Calculations on LaNi2Sn (Pmma) with r²SCAN yield an absorption cross section per unit volume of a small sphere in water from 400 to 700 nm of 19 μm²/μm³ and an absorption cross section per unit volume of a small sphere in water from 700 to 1350 nm of 6.4 μm²/μm³.

With r²SCAN, we obtain for Ga₃Pd₂Sc₂Ge (Cm, monoclinic) an absorption cross section per unit volume of a small sphere in water from 400 to 700 nm of 14 μm²/μm³ and an absorption cross section per unit volume of a small sphere in water from 700 to 1350 nm of 4.9 μm²/μm³.

Calculations on SnGa₂Ag₂ (P4/mbm, tetragonal) with r²SCAN yield an absorption cross section per unit volume of a small sphere in water from 400 to 700 nm of 6.3 μm²/μm³ and an absorption cross section per unit volume of a small sphere in water from 700 to 1350 nm of 1.2 μm²/μm³.

With r²SCAN+rVV10, we obtain for Ti₂PdSe₆ (C2/m, monoclinic) an absorption cross section per unit volume of a small sphere in water from 400 to 700 nm of 12 μm²/μm³ and an absorption cross section per unit volume of a small sphere in water from 700 to 1350 nm of 5.5 μm²/μm³.

Calculations on In₅ZrSc₄ (P4/mmm, tetragonal) with r²SCAN yield an absorption cross section per unit volume of a small sphere in water from 400 to 700 nm of 14 μm²/μm³ and an absorption cross section per unit volume of a small sphere in water from 700 to 1350 nm of 7.4 μm²/μm³.

Calculations on ordered NiSb₁.₅As₀.₅ (Pm, monoclinic) with r²SCAN yield an absorption cross section per unit volume of a small sphere in water from 400 to 700 nm of 9.9 μm²/μm³ and an absorption cross section per unit volume of a small sphere in water from 700 to 1350 nm of 3.9 μm²/μm³.

With r²SCAN, we obtain for BaAg2Ga6 (Immm) an absorption cross section per unit volume of a small sphere in water from 400 to 700 nm of 11 μm²/μm³ and an absorption cross section per unit volume of a small sphere in water from 700 to 1350 nm of 4.7 μm²/μm³.

Calculations on Ru₄NiP₃ (P6₃mc, hexagonal) with r²SCAN yield an absorption cross section per unit volume of a small sphere in water from 400 to 700 nm of 14 μm²/μm³ and an absorption cross section per unit volume of a small sphere in water from 700 to 1350 nm of 6.0 μm²/μm³.

Calculations on Pd5CuAu6 (Immm) with r²SCAN yield an absorption cross section per unit volume of a small sphere in water from 400 to 700 nm of 20 μm²/μm³ and an absorption cross section per unit volume of a small sphere in water from 700 to 1350 nm of 5.3 μm²/μm³.

With r²SCAN, we obtain for IrNi₃Y₃ (Cmcm, orthorhombic) an absorption cross section per unit volume of a small sphere in water from 400 to 700 nm of 15 μm²/μm³ and an absorption cross section per unit volume of a small sphere in water from 700 to 1350 nm of 4.3 μm²/μm³.

Calculations on AlIrRhFe (F4̄3m, cubic) with r²SCAN yield an absorption cross section per unit volume of a small sphere in water from 400 to 700 nm of 9.3 μm²/μm³ and an absorption cross section per unit volume of a small sphere in water from 700 to 1350 nm of 4.8 μm²/μm³.

With r²SCAN, we obtain for Zn₄Ni₂La (P4₂/mnm, tetragonal) an absorption cross section per unit volume of a small sphere in water from 400 to 700 nm of 15 μm²/μm³ and an absorption cross section per unit volume of a small sphere in water from 700 to 1350 nm of 4.9 μm²/μm³.

With r²SCAN, we obtain for InIrZr (P6̄2m, hexagonal) an absorption cross section per unit volume of a small sphere in water from 400 to 700 nm of 8.5 μm²/μm³ and an absorption cross section per unit volume of a small sphere in water from 700 to 1350 nm of 4.4 μm²/μm³.

Calculations on CuWTi₂ (Fm3̄m, cubic) with r²SCAN yield an absorption cross section per unit volume of a small sphere in water from 400 to 700 nm of 11 μm²/μm³ and an absorption cross section per unit volume of a small sphere in water from 700 to 1350 nm of 3.7 μm²/μm³.

Calculations on TiNi5Zn2 (I4/mmm) with r²SCAN yield an absorption cross section per unit volume of a small sphere in water from 400 to 700 nm of 11 μm²/μm³ and an absorption cross section per unit volume of a small sphere in water from 700 to 1350 nm of 3.1 μm²/μm³.

Calculations on Al₂Zn₃Pd₃ (P6̄2m, hexagonal) with r²SCAN yield an absorption cross section per unit volume of a small sphere in water from 400 to 700 nm of 18 μm²/μm³ and an absorption cross section per unit volume of a small sphere in water from 700 to 1350 nm of 6.6 μm²/μm³.

With r²SCAN, we obtain for Au₄GeP₁₀ (R3m, rhombohedral) an absorption cross section per unit volume of a small sphere in water from 400 to 700 nm of 7.2 μm²/μm³ and an absorption cross section per unit volume of a small sphere in water from 700 to 1350 nm of 2.7 μm²/μm³.

With r²SCAN, we obtain for Ru₅MgY₂Si₂ (P4/mbm, tetragonal) an absorption cross section per unit volume of a small sphere in water from 400 to 700 nm of 15 μm²/μm³ and an absorption cross section per unit volume of a small sphere in water from 700 to 1350 nm of 7.9 μm²/μm³.

With r²SCAN, we obtain for MoWTa (Fmm2, orthorhombic) an absorption cross section per unit volume of a small sphere in water from 400 to 700 nm of 11 μm²/μm³ and an absorption cross section per unit volume of a small sphere in water from 700 to 1350 nm of 4.2 μm²/μm³.

With r²SCAN, we obtain for CuInTiSe3 (P21/m) an absorption cross section per unit volume of a small sphere in water from 400 to 700 nm of 13 μm²/μm³ and an absorption cross section per unit volume of a small sphere in water from 700 to 1350 nm of 2.9 μm²/μm³.

Calculations on ordered Mg₀.₆₂₅Zn₀.₃₇₅ (C2/m, monoclinic) with r²SCAN yield an absorption cross section per unit volume of a small sphere in water from 400 to 700 nm of 5.1 μm²/μm³ and an absorption cross section per unit volume of a small sphere in water from 700 to 1350 nm of 1.2 μm²/μm³.

With r²SCAN, we obtain for ordered MgIn₀.₅Ga₀.₅ (P4/mmm, tetragonal) an absorption cross section per unit volume of a small sphere in water from 400 to 700 nm of 7.3 μm²/μm³ and an absorption cross section per unit volume of a small sphere in water from 700 to 1350 nm of 2.5 μm²/μm³.

Calculations on HfCrIr2 (P4/mmm) with r²SCAN yield an absorption cross section per unit volume of a small sphere in water from 400 to 700 nm of 10 μm²/μm³ and an absorption cross section per unit volume of a small sphere in water from 700 to 1350 nm of 4.5 μm²/μm³.

Calculations on Sc₆MgTe₈ (Fm3̄m, cubic) with r²SCAN+rVV10 yield an absorption cross section per unit volume of a small sphere in water from 400 to 700 nm of 9.9 μm²/μm³ and an absorption cross section per unit volume of a small sphere in water from 700 to 1350 nm of 15 μm²/μm³.

With r²SCAN, we obtain for PdLiF₆ (R3̄, rhombohedral) an absorption cross section per unit volume of a small sphere in water from 400 to 700 nm of 5.0 μm²/μm³ and an absorption cross section per unit volume of a small sphere in water from 700 to 1350 nm of 5.1 μm²/μm³.

With r²SCAN, we obtain for RhCu₂Ge (Fmmm, orthorhombic) an absorption cross section per unit volume of a small sphere in water from 400 to 700 nm of 15 μm²/μm³ and an absorption cross section per unit volume of a small sphere in water from 700 to 1350 nm of 6.1 μm²/μm³.

Calculations on InCoSc₂C (P4/mmm, tetragonal) with r²SCAN yield an absorption cross section per unit volume of a small sphere in water from 400 to 700 nm of 17 μm²/μm³ and an absorption cross section per unit volume of a small sphere in water from 700 to 1350 nm of 5.5 μm²/μm³.

With r²SCAN+rVV10, we obtain for La₈As₄PSe₃ (R3̄m, rhombohedral) an absorption cross section per unit volume of a small sphere in water from 400 to 700 nm of 9.2 μm²/μm³ and an absorption cross section per unit volume of a small sphere in water from 700 to 1350 nm of 16 μm²/μm³.

With r²SCAN, we obtain for Cu₄PdPa (F4̄3m, cubic) an absorption cross section per unit volume of a small sphere in water from 400 to 700 nm of 11 μm²/μm³ and an absorption cross section per unit volume of a small sphere in water from 700 to 1350 nm of 5.1 μm²/μm³.

Calculations on La2IrAuGa (P21/m) with r²SCAN yield an absorption cross section per unit volume of a small sphere in water from 400 to 700 nm of 17 μm²/μm³ and an absorption cross section per unit volume of a small sphere in water from 700 to 1350 nm of 6.2 μm²/μm³.

With r²SCAN, we obtain for RhMnSi (P6̄2m, hexagonal) an absorption cross section per unit volume of a small sphere in water from 400 to 700 nm of 13 μm²/μm³ and an absorption cross section per unit volume of a small sphere in water from 700 to 1350 nm of 4.9 μm²/μm³.

Calculations on Nb4AuC2As (P-6m2) with r²SCAN yield an absorption cross section per unit volume of a small sphere in water from 400 to 700 nm of 13 μm²/μm³ and an absorption cross section per unit volume of a small sphere in water from 700 to 1350 nm of 3.9 μm²/μm³.